Sb2PTe3 (Cm), -1% uniaxial strain along [001] | rVV10 | energy relative to the unstrained cell 0.363 meV/atom | uniaxial stress, positive in tension -0.364 GPa
Y5Ti3N8 (R-3m) | r²SCAN | lattice constant a 6.541 Å | lattice constant c 16.13 Å | density 5.838 g/cm³ | mean distance to the nearest neighbour 2.266 Å
PdGa5 (I4/mcm), +2.25% shear, axes [110] and [001] | vdW-DF-cx | density of states within about 0.4 eV of the Fermi level 0.265 states/eV per atom
NiW (Pm-3m) | SCAN+rVV10 | volume 13 Å³ per atom